1. Ir(111), with a quarter layer of O in fcc hollows (2×2), surface Ir atom (bonded to 9 Ir, and to I of the adsorbate; 1.3 Å below the adsorbate-free surface's top heavy atom; one of 3 alike) beside reacted HI (split into I (on Ir) and H (on O)), coverage 0.98 per nm²: r2SCAN ΔSCF on r2SCAN+rVV10 geometries (remark: its lab check passed, but had no case like this; other products may be lower) BE(Ir 4f7/2) relative to the Fermi edge with single-line experimental calibration 60.48 eV, Ir 4f7/2 binding energy shift relative to the substrate peak -0.33 eV, initial-state contribution to the Ir 4f7/2 core-level shift relative to the substrate peak -0.36 eV, core-hole screening contribution to the Ir 4f7/2 BE shift relative to the substrate signal 0.03 eV